Simulation summary

HSE06 predicts that a substitutional Ni impurity at the B site in c-BN (charge +1, spin 1, about Cs symmetry, nucleus: Ni with 4 N at 1.77 Å, part of the defect and with the most spin) (remark: transition-metal guests' couplings missed their lab check; much of the isotropic part may be the PAW potential's error; the orbital term is left out, and may be large) has a ⁶¹Ni A-tensor principal value (smallest in magnitude) of 13.4 MHz, a ⁶¹Ni principal hyperfine coupling constant of intermediate magnitude of 28.3 MHz, a largest-magnitude principal value of the ⁶¹Ni hyperfine tensor of 105 MHz and a core-polarisation contribution to a_iso(⁶¹Ni) of 54.8 MHz. HSE06 gives a substitutional Ni impurity at the Si site in sinoite (Si2N2O) (charge +1, spin 5/2, about C1 symmetry, nucleus: Ni with 1 O at 1.75 Å and 3 N at 1.85 to 1.89 Å, part of the defect and with the most spin) (remark: transition-metal guests' couplings missed their lab check; much of the isotropic part may be the PAW potential's error; the orbital term is left out, and may be large) a ⁶¹Ni A-tensor principal value (smallest in magnitude) of 36.6 MHz, a ⁶¹Ni principal hyperfine coupling constant of intermediate magnitude of 45.5 MHz, a largest-magnitude principal value of the ⁶¹Ni hyperfine tensor of 54.5 MHz and a core-polarisation contribution to a_iso(⁶¹Ni) of 36.5 MHz.